Within harmonic transition-state theory on rev-vdW-DF2, the surface reaction Ir(acac)(CO)2* → Ir(CH3C(O)CC(CH3)O)(CO)2* + H* on the Ir(211) surface carrying 2.2 preadsorbed B per square nanometre (1.82 nm² cell, acac: acetylacetonate) (remark: this method missed its lab check on clean surfaces' barriers; may be too fast, as any rise to the separated fragments isn't counted) is found to have a log₁₀ of the forward rate constant kf (s⁻¹) at 200 °C of 3.1, a log₁₀ of the forward rate constant kf (s⁻¹) at 300 °C of 4.7, a log₁₀ of the forward rate constant kf (s⁻¹) at 400 °C of 5.8 and a log10 of the probability of reaction per surface impingement from the gas at 300 °C of 0.0.
the reaction N2H4* → NH2NH* + H* on Ru(0001) precovered with 1.9 chd per nm² (1.59 nm² cell, chd: 1,3-cyclohexadiene) was studied in harmonic transition-state theory on r2SCAN+rVV10//rev-vdW-DF2 (remark: the same calculation in rev-vdW-DF2 missed its lab check on clean surfaces' barriers), where its log₁₀ of the forward rate constant kf (s⁻¹) at 200 °C equals 7.4, its log₁₀ of the forward rate constant kf (s⁻¹) at 300 °C equals 8.5, its log₁₀ of the forward rate constant kf (s⁻¹) at 400 °C equals 9.2 and its common logarithm of the rate constant of the back reaction in s⁻¹ per site, at 300 °C and unit coverages equals -1.5.
Within harmonic transition-state theory on RPBE//rev-vdW-DF2, the reaction Rh(EtCp)(cod)* → Rh(cyclo[CCH2CH2CHCHCH2CH2CH])(EtCp)* + H* on Rh(211) precovered with 7.3 CO per nm² (1.78 nm² cell, cod: 1,5-cyclooctadiene) (remark: may be too fast, as any rise to the separated fragments isn't counted; the reactant is unbound in this method, so this means little) is found to have a log₁₀ of the forward rate constant kf (s⁻¹) at 200 °C of 13.0, a log₁₀ of the forward rate constant kf (s⁻¹) at 300 °C of 13.1 and a log₁₀ of the forward rate constant kf (s⁻¹) at 400 °C of 13.1.